First-principles data

When Cu2SiSe3 (Cc, No. 9) (-0.8% (010) biaxial strain) is calculated with DFT-PBEsol, the mh* (harmonic average over directions) is 0.146 mₑ, the E_strain is 1.118 meV atom⁻¹ and the mean biaxial stress (tension positive) is -1.055 GPa. We ran DFT-HSE06 on Y5CoHg4 (P4/mmm, No. 123) (external pressure of 1 GPa) and found that its computed bandgap is 0.00 eV. We ran MS-B86bl on Hg2CrAl3O8 (R-3m, No. 166) and found that its electron band mass is 0.24 mₑ. We ran DFT-r2SCAN on TaMo2W3Al2 (C2, No. 5) and found that its formation energy is -0.18 eV per atom. When rhombohedral LaCuO3 (-0.5% (0001) biaxial strain) is calculated with DFT-PBEsol, the density of electronic states g(E) within roughly 0.2 eV on either side of the Fermi level is 0.257 states/eV per atom, the E_strain is 0.596 meV atom⁻¹ and the mean biaxial stress (tension positive) is -1.341 GPa. When Ag2SnBi (P3m1, No. 156) is calculated with DFT-PBEsol, the volume is 23.7 A^3/atom. We ran DFT-PBEsol on Ag2MnSiS4 (I-42m, No. 121) (uud state) and found that its mean NN distance is 2.263 angstrom. When Ta2VWN4 (P3m1, No. 156) is calculated with WC, the computed bandgap is 0.00 eV.